ordered Ge0.5Si0.5O2 (space group #82)
functional: r2SCAN meta-GGA
hole polaron coupling constant α: 7.8
Frohlich parameter (electron): 1.9

MgB9N (space group #166)
functional: r2SCAN meta-GGA
hole polaron coupling constant α: 1.9
Frohlich parameter (electron): 1.1

ordered Ga1.5Al0.5O3 (space group #2)
functional: r2SCAN meta-GGA
hole polaron coupling constant α: 5.3
Frohlich parameter (electron): 1.4

ordered Mg0.5Cd0.5O (space group #166)
functional: r2SCAN meta-GGA
hole polaron coupling constant α: 3.4
Frohlich parameter (electron): 1.2

In2S3 (space group #9)
functional: r2SCAN meta-GGA
hole polaron coupling constant α: 1.8
Frohlich parameter (electron): 0.84

ordered CuGaTe1.5Se0.5 (space group #5)
functional: r2SCAN meta-GGA
hole polaron coupling constant α: 0.18
Frohlich parameter (electron): 0.087

LiAlP2S6 (space group #15)
functional: r2SCAN meta-GGA
hole polaron coupling constant α: 1.8
Frohlich parameter (electron): 1.4

BiMg2InO6 (space group #146)
functional: r2SCAN meta-GGA
hole polaron coupling constant α: 3.6
Frohlich parameter (electron): 1.1

AgScSe2 (space group P212121)
functional: r2SCAN meta-GGA
hole polaron coupling constant α: 0.99
Frohlich parameter (electron): 1.6

BaTi4O9 (space group Pmmn)
functional: r2SCAN meta-GGA
hole polaron coupling constant α: 5.9
Frohlich parameter (electron): 4.2

Ag2CdSiS4 (space group #121)
functional: r2SCAN meta-GGA
hole polaron coupling constant α: 1.4
Frohlich parameter (electron): 0.60

clinopyroxene ZnSiO3 (space group #15)
functional: r2SCAN meta-GGA
hole polaron coupling constant α: 5.4
Frohlich parameter (electron): 2.0